Calculated properties

With r2SCAN+rVV10, we obtain for C₁₀H₁₀Br₂O₆ (Cc) a C 2p orbital occupancy per atom of 2.5, a band center ε_2p − E_VBM of occupied C states of -5.51 eV, a H 1s orbital occupancy per atom of 0.6, a band center ε_1s − E_VBM of occupied H states of -5.28 eV, an O 2p orbital occupancy per atom of 4.4 and a band center ε_2p − E_VBM of occupied O states of -4.12 eV. Calculations on BHSe (C2/m) with r2SCAN+rVV10 yield a B 2p orbital occupancy per atom of 2.3, a H 1s orbital occupancy per atom of 0.9, a band center ε_1s − E_VBM of occupied H states of -4.30 eV, a Se 4p orbital occupancy per atom of 4.0 and a band center ε_4p − E_VBM of occupied Se states of -2.69 eV. Calculations on Co₆Ga₅Zn (Cmmm) with r2SCAN yield a Co 3d orbital occupancy per atom of 8.0, a band center ε_3d − E_F of occupied Co states of -1.84 eV, a Zn 3d orbital occupancy per atom of 9.9, a band center ε_3d − E_F of occupied Zn states of -7.48 eV, a Ga 4s orbital occupancy per atom of 1.1 and a band center ε_4s − E_F of occupied Ga states of -7.73 eV. Calculations on Co₉HfTa₂ (R3̄m) with r2SCAN yield a Hf 5d orbital occupancy per atom of 3.1, a band center ε_5d − E_F of occupied Hf states of -2.90 eV, a Ta 5d orbital occupancy per atom of 4.1, a band center ε_5d − E_F of occupied Ta states of -2.62 eV, a Co 3d orbital occupancy per atom of 7.8 and a band center ε_3d − E_F of occupied Co states of -2.82 eV. Calculations on CoGeSr (P4/nmm) with r2SCAN+rVV10 yield a Co 3d orbital occupancy per atom of 7.9, a band center ε_3d − E_F of occupied Co states of -2.12 eV, a Ge 4s orbital occupancy per atom of 1.6, a band center ε_4s − E_F of occupied Ge states of -8.71 eV, a Ge 4p orbital occupancy per atom of 3.5 and a band center ε_4p − E_F of occupied Ge states of -2.72 eV. Calculations on PPtY (P6̄m2) with r2SCAN yield an Y 4d orbital occupancy per atom of 2.0, a band center ε_4d − E_F of occupied Y states of -3.13 eV, a Pt 5d orbital occupancy per atom of 8.9, a band center ε_5d − E_F of occupied Pt states of -4.04 eV, a P 3p orbital occupancy per atom of 3.8 and a band center ε_3p − E_F of occupied P states of -4.16 eV. Calculations on Ba₄GeSb (Pnma) with r2SCAN yield a Ba 5p orbital occupancy per atom of 6.0, a band center ε_5p − E_F of occupied Ba states of -14.62 eV, a Ge 4s orbital occupancy per atom of 1.8, a band center ε_4s − E_F of occupied Ge states of -7.49 eV, a Ge 4p orbital occupancy per atom of 4.3 and a band center ε_4p − E_F of occupied Ge states of -1.31 eV. With r2SCAN, we obtain for CoCuMnZn (F4̄3m) a Mn 3d orbital occupancy per atom of 5.8, a band center ε_3d − E_F of occupied Mn states of -2.58 eV, a Co 3d orbital occupancy per atom of 7.9, a band center ε_3d − E_F of occupied Co states of -2.05 eV, a Cu 3d orbital occupancy per atom of 9.7 and a band center ε_3d − E_F of occupied Cu states of -3.51 eV.